Computed values

| formula | space group | case | functional | remark | result |
|---|---|---|---|---|---|
| Zr at the Mo/TiN coincidence phase boundary, (110) plane of Mo against the N-terminated (111) plane of TiN | - | one solute atom per 0.98 nm², matched at 14:13 surface cells, rotated by 0.8°, TiN strained by 0.2% and -2.7% | r²SCAN | not checked against measurements; an idealized interface, with no sites tried inside the TiN; the fracture surfaces are metastable | E_seg^FS, solute from a bulk substitutional site in Mo to the Mo fracture surface (negative = binding) -1.32 eV |
| (2×1) Si0.5Ge0.5(100) with one hydrogen atom chemisorbed on each atom of the surface dimers | - | etch step (*Si)2(*SiH)GeH → the surface without it + GeH2(g) (GeH2 leaving, with its neighbour's H), at the Ge that starts bonded to H at 1.54, Si at 2.40, Si at 2.41 and Si at 2.44 Å, whose 2.41 Å bond breaks, whose 2.40 Å bond breaks, whose 2.44 Å bond breaks, 1.22 nm² cell | rev-vdW-DF2//r²SCAN+rVV10 | not checked against measurements; one random arrangement of the alloy | reaction energy (to the separated products, at the best site found) 5.54 eV |
| the fifth transition state in the aqueous cleavage of the Si-O bond of SiF3-OGa(OH)2(H2O) (a cluster model of a silicate of Ga) by H3PO4 | - | 3 further explicit waters, etchant at 1 mol/L, associative path; at this point: Si-O breaks | B3LYP-D4/C-PCM | - | Si–O distance to the leaving group 2.911 Å; imaginary frequency (absolute value) 63 cm⁻¹ |
| amorphous In-Ga oxide (In:Ga = 1:2) | - | O atom (neighbours Ga at 1.86 Å (which has 3 O), Ga at 1.87 Å (4 O), Ga at 2.33 Å (5 O); 3.0 Å from the defect) at an O vacancy with one H 3.7 Å away (charge 0; as H on metal; the missing O was bonded to 3 Ga; the metals nearest to the vacant site are Ga at 1.7 Å, In at 2.2 Å, In at 2.3 Å, In at 3.0 Å and Ga at 3.4 Å) | HSE06 on r²SCAN geometries | a learned potential made the glass; this form is never the stable one in HSE06 | s-projected atomic spin population (PAW sphere) 0.002 electrons; p-orbital spin population in the atom's PAW sphere 0.035 electrons |
| the second transition state in the aqueous cleavage of the Si-O bond of Si(OH)3-OGe(OH)3 (a cluster model of SiGe's oxide) by water (helped by NH3) | - | 3 further explicit waters, etchant at 1 mol/L, associative path; at this point: Si-O breaks | ωB97M-V/SMD//B3LYP-D4 | - | Wiberg bond index of the Si–O bond to the leaving group 0.21; IAO-derived charge of the silicon center 1.90 e; IAO charge on the leaving O -1.00 e |
| gas-phase protolysis Co(acac)2 + (CH3)2NNH2 → Co(CH3N(CH3)NH)(acac) + Hacac | - | Hacac: acetylacetone (enol), acac: acetylacetonate | ωB97X-D3(BJ) | a ground state's spin is unsure | reaction entropy change ΔS at 298 K and a pressure of 1 bar 28.0 J/(mol K); ΔZPE_rxn -4.3 kJ/mol |
| amorphous Ga-Zn-O with Ga:Zn = 1:5 | - | O atom (neighbours Zn at 1.92 Å (which has 4 O), Zn at 1.94 Å (4 O), Zn at 1.99 Å (4 O), Zn at 2.03 Å (4 O)), defect-free, quenched sample 6 | LAK ΔSCF on r²SCAN geometries | not checked against measurements; a learned potential made the glass | XPS chemical shift ΔEb of the O 1s level relative to its mean in the defect-free film 0.39 eV |
| rutile GeO2 | P42/mnm | Gd on Ge's site | r²SCAN | - | distance between Gd and its nearest neighbor O in the 0 charge state 2.05 Å; distance of the Gd atom from the lattice site, charge 0 0.41 Å; distance between Gd and its nearest neighbor O in the -1 charge state 2.09 Å; distance of the Gd atom from the lattice site, charge -1 0.35 Å |
| reaction Ru(CH3)Cp(CO)2* → Ru(CH3)(CO)2* + (Cp)* on Ru(0001) precovered with 10.1 O per nm² | - | 1.59 nm² cell | RPBE//rev-vdW-DF2 | DFT didn't follow the whole path | transition-state energy referenced to the vapour-phase reactant 2.86 eV |
| distorted, bare (100) slab of cubic TaN | - | C atom (bonded to O and 2 C, and to Ta of the surface) of intact adsorbed acetone, coverage 0.65 per nm² | r²SCAN ΔSCF on r²SCAN+rVV10 geometries | not checked against measurements; the thin slab distorts; the surface is metastable, as it has a lower form; the slab is probably too thin, so it may be 0.4 eV off | core-level C 1s binding-energy shift (relative to C bonded to O and 2 C in gaseous acetone, after adding the adsorbate-free surface's work function) -5.41 eV; initial-state part of the C 1s shift (relative to C bonded to O and 2 C in gaseous acetone, after adding the adsorbate-free surface's work function) -1.92 eV; final-state (screening) part of the C 1s shift (relative to C bonded to O and 2 C in gaseous acetone, after adding the adsorbate-free surface's work function) -3.49 eV |
| unfunctionalized RuO2(110) | - | ordered monolayer of the thiol C8H18S (R-SH → RS* + H*, R = octyl, H* on a surface anion) | r²SCAN+rVV10 on rev-vdW-DF2 geometries | not checked against measurements; r2SCAN+rVV10's magnetism here may be an artefact; a small difference, which magnifies errors; at one density or more, a packing that reacted further is lower, so the layer may not last; at one density or more, without spin, though the layer may be magnetic | incremental reaction energy per added molecule (3.40 → 5.10 nm⁻², negative if exothermic) -2.0 eV |
| rocksalt-structured AlN with 16.7% of its cation sites taken by Zn and 16.7% by Ge | - | stress-free, one quasi-random Al32Zn8Ge8N48 cell | LDA | the same calculation in r2SCAN+rVV10 missed its lab check | total energy relative to the wurtzite structure 403.9 meV per formula unit |